Computed values

According to PBEsol+DMFT, Zr$_{2}$VMnGe$_{2}$(001) surface (No. 115) (14.1 Å thick) has a largest screened d-shell local moment in the paramagnetic phase of 1.529 Bohr magnetons, a maximum short-time (τ = 0) d-shell moment of 2.458 Bohr magnetons and a quasi-particle mass in units of the bare band mass of 1.805. According to SCAN, Ca$_{2}$H$_{3}$F (No. 26) (remark: doubtful: it includes the strain energy of another functional's geometry) has an E$_{f}$ of -1.55 eV/atom. At the r²SCAN+rVV10 level, the neutral point defect $\mathrm{V_{Y}}$ in Y$_{2}$CrMnO$_{6}$ (No. 14) (40-atom supercell) (remark: not the ground state) shows a cell spin magnetic moment of 25 Bohr magnetons and a maximum spin magnetic moment on a single atom of 3.143 Bohr magnetons. According to HSE06, the point defect $\mathrm{As_{Se}}$ (next to 4 Ca) in BaCa$_{2}$MgSe$_{4}$ (No. 63) (1 of 16 replaced) has a theoretical largest spacing between adjacent energy levels near the Fermi level of 1.341 eV, a theoretical E$_{LUMO}$ − E$_{HOMO}$ of 1.341 eV, a cell spin magnetic moment of 1 Bohr magnetons and a maximum spin magnetic moment on a single atom of 0.547 Bohr magnetons. According to PBEsol, MoRu$_{4}$Co (No. 187) has an elastic modulus C$_{13}$ of 178.7 GPa, an elastic modulus C$_{33}$ of 575.8 GPa, an elastic modulus C$_{44}$ of 155.8 GPa, a maximum spin magnetic moment on a single atom of 1.185 Bohr magnetons, a Poisson's ratio ν$_{H}$ in the Hill approximation of 0.280 and a longitudinal acoustic velocity (polycrystalline average) of 6.656 km s⁻¹. According to HSEsol, V$_{2}$Se$_{3}$(001) surface (No. 2) (7.8 Å thick) (remark: not the ground state; doubtful: this k-mesh is coarse for a metal) has an ionization energy of 5.65 eV. At the r²SCAN level, Hg4AgPd4 (I4/mmm) shows a volumetric mass density of 13.75 g/cm^3, a mean nearest-neighbor separation of 2.823 Å, a lattice parameter a of 8.851 Å, a c-axis length of 4.118 Å, an average distance between Ag and its 12 nearest neighbours of 2.884 Å and an average distance between Pd and its 12 nearest neighbours of 2.913 Å. At the HISS level, Ca3S5O (Imm2) (remark: doubtful: the cell and its end members may not have kept one structure) shows a mixing enthalpy with respect to Immm CaO$_{2}$ and Immm CaS$_{2}$ of -8.601 meV/atom. At the PBEsol level, Li$_{2}$AgAsS$_{4}$ (No. 121) (remark: without LO-TO splitting) shows a highest phonon wavenumber at q = 0 (without LO–TO splitting) of 403 cm⁻¹. According to r²SCAN, the point defect $\mathrm{W_{Mg}}$ in ilmenite-type magnesium metagermanate (1 of 8 replaced) has a lattice parameter a of 4.993 Å, a c-axis length of 13.85 Å, an average bond length at the dopant site (6 nearest neighbors) of 2.123 Å and a change in cell volume per atom of 2.922 %. At the r²SCAN+SOC level, the neutral point defect $\mathrm{V_{Y}}$ (12-fold site) in Y$_{2}$Ge (No. 157) (in the yttrium-rich limit, using a cell of 27 atoms) (remark: doubtful: it includes the strain energy of another functional's geometry) shows an energy of formation of 1.48 eV. According to r²SCAN, Co2Pt3Ni (P-3m1) has a volume of 13.3 Å³ per atom. At the PBEsol level, Sc$_{5}$IrPt$_{4}$(110) surface (No. 123) (9.3 Å thick) shows a surface formation energy of 1.42 J/m2. According to r²SCAN, S substituting for O (next to 2 Al and 2 Ga) in CuGa3Al2O8 (Imm2) (1 in 16) has a theoretical E$_{LUMO}$ − E$_{HOMO}$ of 0.000 eV. At the HSE06 level, a neutral Cd vacancy (site 1 of 2) in Cd3ZnS4 (Amm2) (32-atom cell, from the pure elements) (remark: doubtful: it includes the strain energy of another functional's geometry) shows an energy of formation of 4.92 eV. At the HSE06 level, Cr$_{4}$InAlC$_{2}$(11-20) surface (No. 187) (5.7 Å thick) shows a density of electronic states g(E) within roughly 0.2 eV on either side of the Fermi level of 0.209 states/eV per atom, a spin polarisation near the Fermi level of -23.29 % and a maximum spin magnetic moment on a single atom of 2.742 Bohr magnetons.